{"compound": "amorphous gallium-zinc oxide (1:2 Ga:Zn)", "system": "O atom (bonded to 1 Ga and 2 Zn; 3.57 Å from the defect) at an O vacancy (charge +2; the missing O was bonded to 1 Ga and 2 Zn; nearest metals Ga at 1.9 Å, Zn at 2.6 Å, Zn at 3.0 Å, Ga at 3.0 Å and Zn at 3.6 Å)", "method": "DFT (r2SCAN)", "remark": "not checked against measurements; a learned potential made the glass; without the cell's charged background, about 0.2 eV higher per unit of positive charge; with the core hole its sign may differ", "initial-state chemical shift of the O 1s binding energy from its mean in the defect-free film [eV]": -0.58, "initial-state O 1s core-level binding energy shift relative to the same atom in the defect-free structure [eV]": -0.46}
{"compound": "amorphous phase of In-Ga-Zn-O with 2:1:3 cation stoichiometry", "system": "O atom (bonded to 2 In and 2 Zn; 3.29 Å from the defect) at interstitial H (charge +1; as a hydroxyl; nearest metals In at 2.5 Å, In at 2.7 Å, In at 2.8 Å, Zn at 2.9 Å and Zn at 3.1 Å)", "method": "DFT (r2SCAN)", "remark": "not checked against measurements; a learned potential made the glass; without the cell's charged background, about 0.2 eV higher per unit of positive charge; with the core hole its sign may differ", "initial-state chemical shift of the O 1s binding energy from its mean in the defect-free film [eV]": 0.24, "initial-state O 1s core-level binding energy shift relative to the same atom in the defect-free structure [eV]": 0.11}
{"compound": "amorphous gallium-zinc oxide (5:1 Ga:Zn)", "system": "O atom (bonded to 3 Ga; 3.68 Å from the defect) at interstitial H (charge -1; as a hydroxyl; nearest metals Ga at 2.5 Å, Ga at 2.8 Å, Ga at 2.8 Å, Ga at 2.8 Å and Zn at 3.2 Å)", "method": "DFT (r2SCAN)", "remark": "not checked against measurements; a learned potential made the glass; metals trap two of the electrons; without the cell's charged background, about 0.2 eV higher per unit of positive charge; with the core hole its sign may differ", "initial-state chemical shift of the O 1s binding energy from its mean in the defect-free film [eV]": -0.68, "initial-state O 1s core-level binding energy shift relative to the same atom in the defect-free structure [eV]": -0.43}
{"compound": "amorphous phase of In-Ga-Zn-O with 1:1:2 cation stoichiometry", "system": "O atom (bonded to 2 In and 1 Zn; 3.62 Å from the defect) at an O vacancy (charge 0; the missing O was bonded to 1 In and 2 Zn; nearest metals Zn at 1.6 Å, Zn at 1.6 Å, In at 2.1 Å, Zn at 2.8 Å and In at 3.0 Å)", "method": "DFT (r2SCAN)", "remark": "not checked against measurements; a learned potential made the glass; with the core hole its sign may differ", "initial-state chemical shift of the O 1s binding energy from its mean in the defect-free film [eV]": -0.59, "initial-state O 1s core-level binding energy shift relative to the same atom in the defect-free structure [eV]": 0.00}
{"compound": "amorphous In-Zn oxide (In:Zn = 2:1)", "system": "O atom (bonded to 3 In and 1 Zn; 3.81 Å from the defect) at an O vacancy holding two H (charge 0; as two H on metals; the missing O was bonded to 4 In; nearest metals In at 2.1 Å, In at 2.3 Å, In at 2.4 Å, In at 2.8 Å and Zn at 3.7 Å)", "method": "DFT (r2SCAN)", "remark": "not checked against measurements; a learned potential made the glass; with the core hole its sign may differ", "initial-state chemical shift of the O 1s binding energy from its mean in the defect-free film [eV]": -0.12, "initial-state O 1s core-level binding energy shift relative to the same atom in the defect-free structure [eV]": 0.15}
{"compound": "amorphous gallium-zinc oxide (2:1 Ga:Zn)", "system": "O atom (bonded to 2 Ga and 1 Zn; 3.72 Å from the defect) at an O vacancy holding two H (charge 0; as two H on metals; the missing O was bonded to 2 Ga and 2 Zn; nearest metals Zn at 1.7 Å, Ga at 2.0 Å, Ga at 2.2 Å, Zn at 2.4 Å and Zn at 3.5 Å)", "method": "DFT (r2SCAN)", "remark": "not checked against measurements; a learned potential made the glass; with the core hole its sign may differ", "initial-state chemical shift of the O 1s binding energy from its mean in the defect-free film [eV]": 0.34, "initial-state O 1s core-level binding energy shift relative to the same atom in the defect-free structure [eV]": 0.08}
{"compound": "amorphous In-Ga oxide (In:Ga = 3:1)", "system": "O atom (bonded to 3 In; 2.54 Å from the defect) at an O vacancy (charge +2; the missing O was bonded to 2 In and 2 Ga; nearest metals Ga at 2.3 Å, In at 2.3 Å, Ga at 2.4 Å, In at 2.6 Å and Ga at 3.4 Å)", "method": "DFT (r2SCAN)", "remark": "not checked against measurements; a learned potential made the glass; includes a lasting rearrangement of the glass; without the cell's charged background, about 0.2 eV higher per unit of positive charge; with the core hole its sign may differ", "initial-state chemical shift of the O 1s binding energy from its mean in the defect-free film [eV]": 0.09, "initial-state O 1s core-level binding energy shift relative to the same atom in the defect-free structure [eV]": 0.37}
{"compound": "amorphous phase of In-Ga-Zn-O with 2:1:1 cation stoichiometry", "system": "O atom (bonded to 3 In and 1 Ga; 3.28 Å from the defect) at interstitial H (charge -1; as H on metal; nearest metals In at 1.8 Å, In at 2.1 Å, In at 2.8 Å, Ga at 3.1 Å and In at 3.2 Å)", "method": "DFT (r2SCAN)", "remark": "not checked against measurements; a learned potential made the glass; usually not the lowest form at this charge; without the cell's charged background, about 0.2 eV higher per unit of positive charge; with the core hole its sign may differ", "initial-state chemical shift of the O 1s binding energy from its mean in the defect-free film [eV]": -0.16, "initial-state O 1s core-level binding energy shift relative to the same atom in the defect-free structure [eV]": -0.15}
{"compound": "amorphous indium-gallium oxide (1:2 In:Ga)", "system": "O atom (bonded to 1 In and 2 Ga; 3.21 Å from the defect) at an O vacancy holding one H (charge -1; as H on metal; the missing O was bonded to 1 In and 2 Ga; nearest metals Ga at 1.6 Å, In at 1.7 Å, Ga at 2.1 Å, Ga at 3.2 Å and Ga at 3.8 Å)", "method": "DFT (r2SCAN)", "remark": "not checked against measurements; a learned potential made the glass; metals trap two of the electrons, and in HSE06 such forms are almost never as stable as charge +1; without the cell's charged background, about 0.2 eV higher per unit of positive charge; with the core hole its sign may differ", "initial-state chemical shift of the O 1s binding energy from its mean in the defect-free film [eV]": -0.22, "initial-state O 1s core-level binding energy shift relative to the same atom in the defect-free structure [eV]": 0.10}
{"compound": "amorphous In-Ga-Zn oxide (In:Ga:Zn = 1:4:1)", "system": "O atom (bonded to 2 Ga and 1 Zn; 1.61 Å from the defect) at interstitial H (charge +1; as a hydroxyl; nearest metals Zn at 2.5 Å, Ga at 2.5 Å, Ga at 2.6 Å, Zn at 2.6 Å and Ga at 2.7 Å)", "method": "DFT (r2SCAN)", "remark": "not checked against measurements; a learned potential made the glass; without the cell's charged background, about 0.2 eV higher per unit of positive charge; with the core hole its sign may differ", "initial-state chemical shift of the O 1s binding energy from its mean in the defect-free film [eV]": -0.10, "initial-state O 1s core-level binding energy shift relative to the same atom in the defect-free structure [eV]": 0.72}
{"compound": "amorphous In-Ga-Zn oxide (In:Ga:Zn = 5:1:3)", "system": "O atom (bonded to 3 In and 1 Zn; 3.83 Å from the defect) at interstitial H (charge +1; as a hydroxyl; nearest metals Zn at 2.4 Å, Zn at 2.5 Å, Zn at 2.5 Å, In at 2.6 Å and In at 2.7 Å)", "method": "DFT (r2SCAN)", "remark": "not checked against measurements; a learned potential made the glass; the structure isn't a minimum in HSE06; includes a lasting rearrangement of the glass; without the cell's charged background, about 0.2 eV higher per unit of positive charge; with the core hole its sign may differ", "initial-state chemical shift of the O 1s binding energy from its mean in the defect-free film [eV]": 0.47, "initial-state O 1s core-level binding energy shift relative to the same atom in the defect-free structure [eV]": 0.11}
{"compound": "amorphous phase of In-Ga-Zn-O with 2:3:1 cation stoichiometry", "system": "O atom (bonded to 1 In and 2 Ga; 2.94 Å from the defect) at an O vacancy holding two H (charge +2; as one H on metal and a hydroxyl; the missing O was bonded to 1 In and 2 Ga; nearest metals Ga at 1.9 Å, In at 2.1 Å, Ga at 2.5 Å, In at 3.1 Å and Ga at 3.5 Å)", "method": "DFT (r2SCAN)", "remark": "not checked against measurements; a learned potential made the glass; without the cell's charged background, about 0.2 eV higher per unit of positive charge; with the core hole its sign may differ", "initial-state chemical shift of the O 1s binding energy from its mean in the defect-free film [eV]": 0.13, "initial-state O 1s core-level binding energy shift relative to the same atom in the defect-free structure [eV]": 0.24}